DFT results

formula	case	functional	remark	result
low-density a-InGaZnO4 (ρ = 5.24 g/cm³)	In atom (neighbours O at 1.98, 2.06, 2.11 and 2.20 Å; nearest metal Ga at 3.34 Å; 4.55 Å from the defect) at an O vacancy (charge +1; the missing O was bonded to 2 Ga and 2 Zn; nearest metals Ga at 1.7 Å, Ga at 1.9 Å, Zn at 2.5 Å, Zn at 3.3 Å and Zn at 3.7 Å)	DFT-r2SCAN	not checked against measurements; a learned potential made the glass; this method's Ga and In couplings were 30 to 70% too small in two measured radicals; the isotropic part lacks core polarization; this form is never the stable one in HSE06	isotropic ¹¹⁵In hyperfine coupling 78.5 MHz; principal ¹¹⁵In hyperfine value (smallest in size) 75.7 MHz; principal ¹¹⁵In hyperfine value (middle in size) 76.4 MHz; principal ¹¹⁵In hyperfine value (largest in size) 83.5 MHz
otherwise clean pseudomorphic Si0.5Ge0.5(001)-2×1 on Si (−2.0% in-plane strain)	reaction SiH2* → SiH* + H* (decomposition of an adsorbed fragment; the group's H moves to a surface Si atom that is two bonds from its site) bridging the two atoms of one dimer (Si and Si), 2.36 nm² surface cell	HSE06-D3(BJ)//r2SCAN+rVV10	r2SCAN+rVV10 missed its lab check on barriers; one random arrangement of the alloy	activation barrier 1.28 eV; reverse barrier 1.05 eV
Ag(111) substrate with a pseudomorphic Pt coating	-	DFT-PBEsol	the same calculation in r2SCAN+rVV10 missed its lab check on wetting	energy per atom to add monolayer 1 from the unstrained bulk metal (negative if it wets) 0.28 eV; energy per atom to add monolayer 2 from the unstrained bulk metal 0.31 eV; energy per atom to add monolayer 3 from the unstrained bulk metal 0.01 eV; change in surface energy from the first monolayer, against the bulk metal 0.62 J/m²; energy per atom to bury the first monolayer under the substrate's top layer -0.28 eV
Au(110) substrate with a pseudomorphic Ir coating	-	DFT-PBEsol	the same calculation in r2SCAN+rVV10 missed its lab check on wetting; two layers have merged into one denser, buckled layer	energy per atom to add monolayer 3 from the unstrained bulk metal 0.56 eV
*CH3CH2CH2CH3 → *CH3CH2CH2CH2 + *H on the Al/Rh-terminated RhAl(110) facet	-	optB88-vdW//rev-vdW-DF2	the same calculation in rev-vdW-DF2 missed its lab check	activation barrier from the adsorbed reactant 0.97 eV; energy of the transition state relative to the gas-phase reactant 0.41 eV
amorphous HfO2 surface with an OH density of 6.7 nm⁻²	reaction iPrOH → OiPr* + H* (by O-H scission; iPrOH = isopropanol), 1.19 nm² supercell	r2SCAN+rVV10	one patch of a glass that a learned potential made	Bader charge of the reacting Hf atom at the transition state 2.74 e; Bader charge of the reacting H atom at the transition state 0.62 e
2H-Se2W	Mn(i), μi = μi(pure element) for every species	DFT-HSE06	a lower state may be missing; a hybrid suits this metal reservoir poorly; not checked against measurements	formation energy with Fermi level in mid gap 1.30 eV; most stable charge with Fermi level in mid gap 2 e; formation energy with Fermi level at valence band top (charge +2) -0.21 eV; formation energy with Fermi level at valence band top (charge +1) 0.81 eV
N2/α-cristobalite SiO2(101) with 4.9 Si–CH3 nm⁻²	0.61 intact molecules per nm²	ωB97M-V//r2SCAN+rVV10	not checked against measurements	adsorption energy (negative if bound) -0.12 eV